DFT results

| formula | symmetry | theory | cell volume per atom [Å³/atom] |
|---|---|---|---|
| GaPt6Ni | P4/mmm, tetragonal | DFT-PBEsol | 14.3 |
| Mo2W2S5Se3 | P3m1, trigonal | rVV10 | 19.6 |